First-principles data

1. Ca2AuZn3Al4 (space group P-4m2, no. 115): r2SCAN calculated band gap including spin-orbit coupling 0.00 eV